Simulation summary

1. cubic Cu (Fm3̄m), substitutional W-F pair (both on Cu sites), separated by 2.07 Å, their lattice sites by 2.53 Å, 4 host atoms adjacent to both, 108-site supercell: r2SCAN meta-GGA change in total relaxation volume on association of the two defects 0.4 Å³, largest displacement among the host lattice atoms 0.16 Å, net Bader charge of tungsten 0.79 e, d_min(W-Cu) 2.56 Å, off-center displacement of W 0.12 Å, net Bader charge of fluorine -0.74 e